Calculated properties

compound; space group; functional; remark; formation energy [eV/atom]
tetragonal Rb₃O₄F; I4/mmm; TPSS; doubtful: it includes the strain energy of another functional's geometry; -1.19
orthorhombic AlAg₂SrSe₄; I222; LDA; doubtful: it includes the strain energy of another functional's geometry; -0.84
hexagonal NiCo₅Rh₄; P6̄m2; MS-B86bl; doubtful: it includes the strain energy of another functional's geometry; 0.07
BaIrF6; R-3m; LDA; doubtful: it includes the strain energy of another functional's geometry; -2.78
orthorhombic GaKOS; Pmm2; r²SCAN+D4; doubtful: it includes the strain energy of another functional's geometry; -1.41
tetragonal LaSrN; P4/nmm; SCAN; doubtful: it includes the strain energy of another functional's geometry; -0.89
TiGe; Cmmm; LDA; -; -0.56
tetragonal ZnPt₃V₂; P4/mmm; rev-vdW-DF2; -; -0.57
HfRhGa; Pnma; r2SCAN; doubtful: it includes the strain energy of another functional's geometry; -0.84
Mg2RuPdZn; Imm2; PBEsol; -; -0.13
rhombohedral Ni₆Ti₇; R3̄m; PBEsol; -; -0.39
cubic PbSnMo₆; Pm3̄; MACE-MPA-0 (machine-learned potential); -; 0.24